First-principles data

Within r²SCAN, NbTcP in Pnma is found to have an absolute value of eQV_zz/h at the technetium nucleus of 8.96 MHz, a highest pure quadrupole resonance frequency of technetium of 1.45 MHz, a phosphorus electric field gradient (V_zz) of 1.48 ×10²¹ V/m² and a η_Q(P) of 0.09.
Within r²SCAN, Hf₂Cu₃Au in P4mm is found to have a total spin moment (SOC included) of 0.62 μB per formula unit.
Within r²SCAN, ScTiCu₄ZnAl in P4/mmm is found to have a scandium electric field gradient (V_zz) of -0.12 ×10²¹ V/m², a η_Q(Sc) of 0.00, an absolute value of eQV_zz/h at the scandium nucleus of 0.639 MHz, a highest pure quadrupole resonance frequency of scandium of 0.137 MHz, a titanium electric field gradient (V_zz) of 0.31 ×10²¹ V/m² and a η_Q(Ti) of 0.00.
Within r2SCAN+rVV10, CrSiSe3 in R-3 is found to have a net spin moment of 0.0 μ_B/atom.
Within r²SCAN, MgZnGa in C2/m is found to have an absorptive part of the interband relative permittivity at 3 eV of 14 and an absorptive part of the interband relative permittivity at 5 eV of 2.6.
Nb3NiAl3Si2 in P-62m was studied in r²SCAN, where its absorption cross section per unit volume of a small sphere in water from 400 to 700 nm equals 13 μm²/μm³ and its absorption cross section per unit volume of a small sphere in water from 700 to 1350 nm equals 3.0 μm²/μm³.
Sc₄TiCo₅ in P4/mmm was studied in r²SCAN, where its mean Bader effective charge Q_B of Sc equals 1.42 e, its mean Bader effective charge Q_B of Ti equals 1.30 e and its mean Bader effective charge Q_B of Co equals -1.40 e.
Within r2SCAN+rVV10, C₁₂H₈BrClN₂O₄ in P-1 is found to have a number of electrons in occupied 2p states per C atom of 2.6, a barycentre of the filled part of the C 2p band referenced to the valence band edge E_v of -4.63 eV, a number of electrons in occupied 1s states per H atom of 0.6, a barycentre of the filled part of the H 1s band referenced to the valence band edge E_v of -5.67 eV, a number of electrons in occupied 2p states per O atom of 4.5 and a barycentre of the filled part of the O 2p band referenced to the valence band edge E_v of -3.35 eV.
Within r2SCAN+rVV10, RbCe₂CuTe₄ in Cmcm is found to have an average QTAIM atomic volume of Rb of 28.4 Å³, an average QTAIM atomic volume of Ce of 22.7 Å³, an average QTAIM atomic volume of Cu of 16.9 Å³ and an average QTAIM atomic volume of Te of 45.8 Å³.
GePTe in Pnna was studied in HSE, where its calculated E_gap equals 1.6 eV.
ScTi2Ni3 in P4/mmm was studied in r²SCAN, where its NN Ti–Ni separation equals 2.48 Å and its NN Sc–Ni separation equals 2.86 Å.
Cu₂InSnSe₄ in I-42m was studied in r2SCAN+rVV10, where its number of electrons in occupied 3d states per Cu atom equals 9.8, its centre of gravity of the occupied Cu 3d states with respect to the Fermi energy equals -2.48 eV, its number of electrons in occupied 5s states per In atom equals 1.1, its centre of gravity of the occupied In 5s states with respect to the Fermi energy equals -7.14 eV, its number of electrons in occupied 5p states per In atom equals 1.6 and its number of electrons in occupied 5s states per Sn atom equals 1.7.